- V4SiTe4S4 in F-43m, No. 216: r²SCAN and PBEsol+U static dielectric constant 14.8